Calculated properties

According to r2SCAN, an In atom (bonded to 6 O; 2.30 Å from the defect) at an O vacancy (charge 0; the missing O was bonded to 1 In and 2 Ga; nearest metals Ga at 1.6 Å, Ga at 1.8 Å, In at 2.3 Å, Zn at 2.9 Å and Zn at 3.0 Å) in non-crystalline InGaZnO4 (remark: not checked against measurements; a learned potential made the glass; with the core hole its sign may differ) has an initial-state In 1s binding-energy shift (relative to its element's mean in the defect-free film) of 0.38 eV and an initial-state In 1s binding-energy shift (relative to the same atom without the defect) of 0.35 eV.

At the r2SCAN level, an In atom (bonded to 6 O; 3.05 Å from the defect) at interstitial H (charge -1; as H on metal; nearest metals Zn at 1.7 Å, In at 2.0 Å, Zn at 3.0 Å, In at 3.0 Å and Zn at 3.5 Å) in amorphous In-Ga-Zn-O (In:Ga:Zn = 2:1:3) (remark: not checked against measurements; a learned potential made the glass; usually not the lowest form at this charge; without the cell's charged background, about 0.2 eV higher per unit of positive charge; with the core hole its sign may differ) shows an initial-state In 1s binding-energy shift (relative to its element's mean in the defect-free film) of -0.20 eV and an initial-state In 1s binding-energy shift (relative to the same atom without the defect) of 0.04 eV.

According to r2SCAN, an In atom (bonded to 6 O; to 5 O without the defect; 3.68 Å from the defect) at an O vacancy holding one H (charge -1; as H on metal; the missing O was bonded to 2 In and 2 Zn; nearest metals Zn at 2.0 Å, Zn at 2.1 Å, In at 2.1 Å, In at 2.3 Å and In at 3.7 Å) in amorphous In-Ga-Zn-O (In:Ga:Zn = 5:1:6) (remark: not checked against measurements; a learned potential made the glass; metals trap two of the electrons, and in HSE06 such forms are almost never as stable as charge +1; includes a lasting rearrangement of the glass; without the cell's charged background, about 0.2 eV higher per unit of positive charge; with the core hole its sign may differ) has an initial-state In 1s binding-energy shift (relative to its element's mean in the defect-free film) of 0.21 eV and an initial-state In 1s binding-energy shift (relative to the same atom without the defect) of 0.06 eV.

At the r2SCAN level, an In atom (bonded to 6 O; 3.42 Å from the defect) at an O vacancy holding two H (charge 0; as two H on metals; the missing O was bonded to 3 In and 1 Zn; nearest metals In at 2.1 Å, Zn at 2.3 Å, In at 2.5 Å, In at 2.6 Å and Zn at 3.4 Å) in amorphous In-Ga-Zn oxide (In:Ga:Zn = 1:1:2) (remark: not checked against measurements; a learned potential made the glass; includes a lasting rearrangement of the glass; with the core hole its sign may differ) shows an initial-state In 1s binding-energy shift (relative to its element's mean in the defect-free film) of -0.04 eV and an initial-state In 1s binding-energy shift (relative to the same atom without the defect) of 0.24 eV.

At the r2SCAN level, an In atom (bonded to 6 O; 2.59 Å from the defect) at an O vacancy (charge +2; the missing O was bonded to 3 In and 1 Zn; nearest metals In at 2.0 Å, In at 2.2 Å, In at 2.6 Å, Zn at 2.8 Å and Zn at 2.9 Å) in a-In-Zn-O (cation ratio In:Zn = 1:3) (remark: not checked against measurements; a learned potential made the glass; includes a lasting rearrangement of the glass; without the cell's charged background, about 0.2 eV higher per unit of positive charge; with the core hole its sign may differ) shows an initial-state In 1s binding-energy shift (relative to its element's mean in the defect-free film) of -0.08 eV and an initial-state In 1s binding-energy shift (relative to the same atom without the defect) of -0.15 eV.

At the r2SCAN level, an In atom (bonded to 6 O; 3.85 Å from the defect) at interstitial H (charge -1; as a hydroxyl; nearest metals Zn at 2.4 Å, In at 2.6 Å, In at 2.6 Å, In at 3.0 Å and In at 3.0 Å) in amorphous In-Ga-Zn oxide (In:Ga:Zn = 4:2:3) (remark: not checked against measurements; a learned potential made the glass; it may ionize in a larger cell; metals trap two of the electrons, and in HSE06 such forms are almost never as stable as charge +1; includes a lasting rearrangement of the glass; without the cell's charged background, about 0.2 eV higher per unit of positive charge; with the core hole its sign may differ) shows an initial-state In 1s binding-energy shift (relative to its element's mean in the defect-free film) of -0.40 eV and an initial-state In 1s binding-energy shift (relative to the same atom without the defect) of -0.16 eV.

At the r2SCAN level, an In atom (bonded to 6 O; to 5 O without the defect; 2.78 Å from the defect) at interstitial H (charge -1; as a hydroxyl; nearest metals Zn at 2.3 Å, In at 2.4 Å, In at 2.7 Å, In at 2.8 Å and In at 3.0 Å) in amorphous In-Ga-Zn oxide (In:Ga:Zn = 3:1:2) (remark: not checked against measurements; a learned potential made the glass; metals trap two of the electrons, and in HSE06 such forms are almost never as stable as charge +1; includes a lasting rearrangement of the glass; without the cell's charged background, about 0.2 eV higher per unit of positive charge; with the core hole its sign may differ) shows an initial-state In 1s binding-energy shift (relative to its element's mean in the defect-free film) of -0.14 eV and an initial-state In 1s binding-energy shift (relative to the same atom without the defect) of 0.11 eV.

According to r2SCAN, an In atom (bonded to 5 O; 3.79 Å from the defect) at interstitial H (charge -1; as H on metal; nearest metals In at 1.9 Å, In at 2.0 Å, In at 2.8 Å, In at 2.8 Å and In at 3.3 Å) in non-crystalline In2O3 (remark: not checked against measurements; a learned potential made the glass; usually not the lowest form at this charge; without the cell's charged background, about 0.2 eV higher per unit of positive charge; with the core hole its sign may differ) has an initial-state In 1s binding-energy shift (relative to its element's mean in the defect-free film) of 0.17 eV and an initial-state In 1s binding-energy shift (relative to the same atom without the defect) of 0.00 eV.

At the r2SCAN level, an In atom (with a share of the trapped electrons; neighbours O at 2.12, 2.14 and 2.30 Å; nearest metal Ga at 2.71 Å; 2.6 Å from the defect) at an O vacancy holding one H (charge -1; as H on metal; the missing O was bonded to 1 Ga and 2 Zn; nearest metals Zn at 2.0 Å, Zn at 2.0 Å, Ga at 2.1 Å, In at 2.6 Å and Ga at 3.3 Å) in amorphous In-Ga-Zn-O (In:Ga:Zn = 5:1:3) (remark: not checked against measurements; a learned potential made the glass; metals trap two of the electrons, and in HSE06 such forms are almost never as stable as charge +1; without the cell's charged background, about 0.2 eV higher per unit of positive charge; with the core hole its sign may differ) shows an initial-state In 1s binding-energy shift (relative to its element's mean in the defect-free film) of 0.48 eV and an initial-state In 1s binding-energy shift (relative to the same atom without the defect) of -0.06 eV.

At the r2SCAN level, an In atom (neighbours O at 2.06, 2.07, 2.07 and 2.13 Å; nearest metal In at 3.24 Å; 2.23 Å from the defect) at an O vacancy (charge +2; the missing O was bonded to 3 In; nearest metals In at 2.2 Å, In at 2.5 Å, Ga at 2.7 Å, Zn at 2.7 Å and Zn at 2.8 Å) in amorphous In-Ga-Zn-O (In:Ga:Zn = 2:1:1) (remark: not checked against measurements; a learned potential made the glass; includes a lasting rearrangement of the glass; without the cell's charged background, about 0.2 eV higher per unit of positive charge; with the core hole its sign may differ) shows an initial-state In 1s binding-energy shift (relative to its element's mean in the defect-free film) of 0.79 eV and an initial-state In 1s binding-energy shift (relative to the same atom without the defect) of 0.86 eV.

According to r2SCAN, an In atom (bonded to 5 O and 1 H; to 6 O without the defect; 2.01 Å from the defect) at an O vacancy holding one H (charge +1; as H on metal; the missing O was bonded to 1 In and 2 Ga; nearest metals Ga at 1.7 Å, In at 2.2 Å, Ga at 2.8 Å, In at 3.4 Å and Ga at 3.6 Å) in a-In-Ga-O (cation ratio In:Ga = 1:1) (remark: not checked against measurements; a learned potential made the glass; includes a lasting rearrangement of the glass; without the cell's charged background, about 0.2 eV higher per unit of positive charge; with the core hole its sign may differ) has an initial-state In 1s binding-energy shift (relative to its element's mean in the defect-free film) of 0.23 eV and an initial-state In 1s binding-energy shift (relative to the same atom without the defect) of 0.54 eV.

At the r2SCAN level, an In atom (bonded to 5 O; 3.50 Å from the defect) at an O vacancy holding one H (charge -1; as H on metal; the missing O was bonded to 3 Ga; nearest metals Ga at 1.9 Å, Ga at 2.0 Å, Ga at 2.6 Å, Ga at 3.2 Å and Ga at 3.4 Å) in amorphous In-Ga oxide (In:Ga = 1:5) (remark: not checked against measurements; a learned potential made the glass; metals trap two of the electrons, and in HSE06 such forms are almost never as stable as charge +1; without the cell's charged background, about 0.2 eV higher per unit of positive charge; with the core hole its sign may differ) shows an initial-state In 1s binding-energy shift (relative to its element's mean in the defect-free film) of 0.33 eV and an initial-state In 1s binding-energy shift (relative to the same atom without the defect) of 0.00 eV.